Simulation summary

| Crystal | Space group | Case | Functional | Remark | Result |
|---|---|---|---|---|---|
| amorphous InGaZnO4 (a-InGaZnO4) | - | O atom (neighbours Zn at 1.89 Å (which has 4 O), Zn at 1.94 Å (3 O), In at 2.05 Å (4 O), Zn at 2.33 Å (5 O); 3.89 Å from the defect) at an O vacancy holding one H (charge -1; as H on metal; the missing O was bonded to 1 In and 3 Zn; nearest metals In at 1.4 Å, Zn at 2.2 Å, Zn at 2.4 Å, Zn at 3.0 Å and In at 3.2 Å) | HSE06 ΔSCF on r²SCAN geometries | not checked against measurements; a learned potential made the glass; metals trap two of the electrons, and in HSE06 such forms are almost never as stable as charge +1; includes a lasting rearrangement of the glass; without the cell's charged background, about 0.2 eV higher per unit of positive charge | core-level O 1s binding-energy shift (relative to its element's mean in the defect-free film) -0.84 eV |
| amorphous Ga-Zn oxide (Ga:Zn = 1:5) | - | O atom (neighbours Zn at 1.86 Å (which has 4 O), Zn at 1.87 Å (3 O), Zn at 1.95 Å (4 O); 2.81 Å from the defect) at an O vacancy holding two H (charge 0; as two H on metals; the missing O was bonded to 4 Zn; nearest metals Zn at 1.7 Å, Zn at 1.8 Å, Zn at 2.8 Å, Zn at 2.9 Å and Zn at 3.7 Å) | HSE06 ΔSCF on r²SCAN geometries | not checked against measurements; a learned potential made the glass | core-level O 1s binding-energy shift (relative to its element's mean in the defect-free film) -0.52 eV |
| amorphous phase of In-Ga-Zn-O with 1:3:2 cation stoichiometry | - | O atom (neighbours Ga at 1.88 Å (which has 5 O), Ga at 2.01 Å (5 O), Ga at 2.03 Å (5 O), Zn at 2.18 Å (5 O)), pristine, quenched model 7 | LAK ΔSCF on r²SCAN geometries | not checked against measurements; a learned potential made the glass | core-level O 1s binding-energy shift (relative to its element's mean in the defect-free film) -0.14 eV |
| amorphous InGaZn4O7 capped with amorphous Al2O3 | - | O atom (bonded to 2 Zn at 1.94 to 2.00 Å and 2 In at 2.21 to 2.25 Å; 1.4 Å into the amorphous InGaZn4O7 from the interface) in a stack | HSE06 ΔSCF | atoms' shifts narrowly missed their lab check; one small model of the interface | core-level O 1s binding-energy shift (relative to the mean line inside the amorphous InGaZn4O7) 0.28 eV |
| low quartz (SiO2) | - | Hf at the Si position paired with As at the Si position (Hf_Si–As_Si), charge +1, atom: O with 1 As at 1.67 Å and 1 Hf at 1.99 Å, 1.7 Å from the defect | r²SCAN ΔSCF | such values missed their lab check | core-level O 1s binding-energy shift (relative to the perfect crystal) 1.28 eV; initial-state part of the O 1s shift (relative to the perfect crystal) 2.13 eV; final-state (screening) part of the O 1s shift (relative to the perfect crystal) -0.85 eV |
| amorphous In-Ga-Zn oxide (In:Ga:Zn = 2:1:1) | - | O atom (of a hydroxyl; neighbours In at 2.15 Å (which has 5 O), In at 2.25 Å (5 O), In at 2.35 Å (4 O); H at 0.981 Å; 0.98 Å from the defect) at interstitial H (charge -1; as a hydroxyl; nearest metals In at 2.5 Å, In at 2.7 Å, Zn at 2.7 Å, In at 2.8 Å and Ga at 3.0 Å) | LAK ΔSCF on r²SCAN geometries | a learned potential made the glass; metals trap two of the electrons, and in HSE06 such forms are almost never as stable as charge +1; includes a lasting rearrangement of the glass; without the cell's charged background, about 0.2 eV higher per unit of positive charge | core-level O 1s binding-energy shift (relative to its element's mean in the defect-free film) 1.82 eV |
| amorphous phase of In-Ga-Zn-O with 3:1:1 cation stoichiometry | - | O atom (neighbours Zn at 1.98 Å (which has 5 O), Zn at 2.05 Å (5 O), In at 2.08 Å (5 O), In at 2.46 Å (6 O)), pristine, quenched model 1 | r²SCAN ΔSCF | not checked against measurements; a learned potential made the glass | core-level O 1s binding-energy shift (relative to its element's mean in the defect-free film) -0.31 eV |
| monoclinic HfO2 | P21/c | Hf self-interstitial (Hf_i), charge 0, atom: O with 4 Hf at 2.10 to 2.19 Å, 2.1 Å from the defect | PBEsol ΔSCF on r²SCAN geometries | such values missed their lab check | core-level O 1s binding-energy shift (relative to the same site in the perfect crystal) 0.49 eV; core-level O 1s binding-energy shift (relative to the mean over O's sites in the perfect crystal) 0.25 eV |